Simulation summary

When an O atom (bonded to 2 In, 1 Ga and 1 Zn; 3.22 Å from the defect) at interstitial H (charge -1; as H on metal; nearest metals Zn at 1.7 Å, In at 2.1 Å, Zn at 2.9 Å, Ga at 3.0 Å and In at 3.2 Å) in amorphous-phase InGaZnO$_4$ is calculated with LAK on r2SCAN geometries (remark: such values missed their lab check; a learned potential made the glass; usually not the lowest form at this charge; includes a lasting rearrangement of the glass), the quadrupole coupling C_Q of ¹⁷O is -2.08 MHz.